First-principles data

When a (110)-oriented surface of rutile (titania) (film thickness 13.0 Å) is calculated with PBE0+D3(BJ)-ATM, the E_vac − E_CBM is 4.44 eV. Experimentally, TiO2 (rutile, P42/mnm) has an electron affinity of 3.9 eV (approximate).
We ran DFT (PBE) on a (11-20)-oriented surface of ordered Ga0.5Al0.5P in P3m1 (film thickness 7.6 Å) and found that its E_vac − E_CBM is 3.97 eV.
When Ni(Pt) in Ru2Pt in R32 (dopant: Ni, 25%) is calculated with revTPSS, the N(E) within ~0.4 eV of EF is 1.113 states/eV per atom.
When VCoSi in F-43m is calculated with rSCAN, the theoretical largest eigenvalue gap in the neighborhood of the Fermi level is 0.800 eV and the theoretical E_LUMO − E_HOMO is 0.800 eV.
We ran r2SCAN+rVV10 on a sheet of Sb2Se2Te in R3m (1 layer) and found that its theoretical minimum vertical band gap is 1.096 eV.
When a 2D sheet of Y4C4IBr3 is calculated with DFT (PBEsol), the N(E) within ~0.4 eV of EF is 0.245 states/eV per atom and the ΔE_mix vs. isostructural 2D YCI and 2D YCBr is 1.183 meV/atom.
When the (10-10) surface of VMoN2 in P-3m1 (7.2 Å film) is calculated with DFT (r2SCAN), the N(E) within ~0.2 eV of EF is 0.632 states/eV per atom.
We ran r2SCAN+rVV10 on a (010)-oriented surface of arsenopyrite iron sulfarsenide (film thickness 14.0 Å) (remark: doubtful) and found that its E_vac − E_CBM is 4.74 eV.
We ran DFT (PBE) on a (001)-oriented surface of ZnSeO4 (zinc selenate) in P2/c (film thickness 4.8 Å) (remark: doubtful: the cells may differ in a second way, such as a distortion that only some of them made, so their differences needn't come from the stated change) and found that its theoretical minimum vertical band gap is 2.998 eV.
When Fe(W) (site 2 of 2) in ordered W0.75Mo0.25Se2 in P-6m2 (sublattice concentration 1/9) is calculated with DFT (PBE) (remark: doubtful), the net spin magnetic moment per cell is 0.315 μB and the largest local magnetic moment (spin contribution) is 0.227 μB.
When Al(Zn) (site 1 of 3) in Hg2Zn3S2Te3 in Cm (sublattice concentration 1/9) is calculated with HSE06+D3(BJ), the theoretical largest eigenvalue gap in the neighborhood of the Fermi level is 0.485 eV and the theoretical E_LUMO − E_HOMO is 0.000 eV.
We ran DFT (r2SCAN) on a (101)-oriented surface of ThCr2Si2-type BaRh2As2 in I4/mmm (film thickness 7.7 Å) and found that its workfunction is 3.78 eV.
When Al3Nb3N8 in Pm is calculated with DFT (PBE), the mass per unit volume is 4.085 g/cm3, the mean nearest-neighbour (NN) spacing is 1.907 Å, the lattice parameter along the a axis is 8.033 Å, the b is 3.304 Å, the c lattice constant is 8.128 Å and the cell angle beta (conventional cell) is 117.2 deg.
When I substituting for Se in InGaSeTe in R3m (under +1% of biaxial strain in the (0001) plane (on the ordered crystal's own axes), 1 in 7) is calculated with PBE+D3(BJ), the lattice parameter along the a axis is 4.089 Å, the c lattice constant is 24.98 Å, the mean distance between the dopant and its 3 nearest neighbours is 2.925 Å and the relative change in volume per atom is 1.134 %.
When CaMgSnPBr3 in Pmmm is calculated with MACE-MPA-0 (machine-learned potential), the average volume per atom is 28.4 A^3/atom.
When Al3BN4 in P-42m (ε_biaxial = +2.4%, strain plane (001)) is calculated with DFT (PBEsol), the theoretical largest eigenvalue gap in the neighborhood of the Fermi level is 2.957 eV and the theoretical E_LUMO − E_HOMO is 2.957 eV.